| Compound | Symmetry | System | Functional | Remark | Principal ¹¹B hyperfine value (smallest in size) [MHz] | Principal ¹¹B hyperfine value (middle in size) [MHz] | Principal ¹¹B hyperfine value (largest in size) [MHz] | Core-polarization part of the isotropic ¹¹B hyperfine coupling [MHz] |
|---|---|---|---|---|---|---|---|---|
| h-BN | P63/mmc | Mg on B's site next to N on B's site, at the measured lattice, charge 0, spin 1/2, about C1 symmetry, nucleus: B with 3 N at 1.43 to 1.47 Å, 2.45 Å from the atom with the most spin | HSE | in a test radical the isotropic part was over 25% off the all-electron value | -1.60 | -3.74 | -3.97 | 0.05 |